DFT results

Calculations on a T-phase (P42/nmc) ZrO<sub>2</sub> (112) film with 8 layers of metal ions and vacuum on both sides (O exchanged for NH on both surfaces at 1 per 37 Å² each, indexed to lattice parameters 3.6, 3.6 and 5.2 Å) with r²SCAN+rVV10 (remark: not checked against measurements; sensitive to the arrangement of H; the k-mesh can miss a band edge) yield an electron affinity (mean of both faces) of 1.95 eV and a theoretical band gap (counting any surface states) of 3.96 eV.